Q: What does DFT-LDA give for As3 Ga1 In3 P1 (#156)?
A: The calculated bandgap is 0.0 eV.

Task: estimate the DFT-LDA result for S1 Se1 Zr1 (#156) ((0001) plane strained biaxially by +2%).
Answer: mean atomic volume 23 A^3/atom

Task: estimate the LDA+SOC result for Co1 W1 (#51) ((001) plane strained biaxially by +1.5%).
Answer: mean atomic volume 13 A^3/atom

Task: estimate the EV93 result for Cs2Ag2HfS4 (C222).
Answer: CBM effective mass 0.42 m_0

Q: What does optB88-vdW give for Ag1 Au1 In2 (#38)?
A: The mean density of states in a window of roughly ±0.2 eV centred on EF is 0.312 states/eV per atom.

Q: What does HISS give for C5 Ge1 Sn2 (#6)?
A: The mean density of states in a window of roughly ±0.2 eV centred on EF is 0.149 states/eV per atom.

Task: estimate the HSE06 hybrid DFT result for Ir2 Zn1 Zr1 (#123).
Answer: calculated bandgap 0.0 eV

Q: What does DFT (PBEsol) give for Ag2 Cu1 Pt3 (#164)?
A: The heat of formation is -0.1 eV per atom.

Task: estimate the HSE06 hybrid DFT result for Hf1 Ir4 Ti3 Y2 (#21) (+1.6% strain applied along the [100] axis).
Answer: mean atomic volume 20 A^3/atom

Q: What does HSE06 hybrid DFT give for Cu1 Pd1 Ti6 (#200)?
A: The mean density of states in a window of roughly ±0.2 eV centred on EF is 0.793 states/eV per atom.

Q: What does HSE06 hybrid DFT give for LaGdLu2Co4Si4 (Imm2) (remark: doubtful: it relaxed to a cell whose proportions differ from the given one's by over 8%)?
A: The maximum site-projected spin moment is 7.130 Bohr magnetons and the enthalpy of mixing ΔH_mix from the Imma end members LaLuCo2Si2 and GdLuCo2Si2 is 3.956 meV/atom.

Task: estimate the optB88-vdW result for Al1 Cs2 F8 Ga1 (#139).
Answer: hole effective mass mh* harmonically averaged over directions 2.443 m_0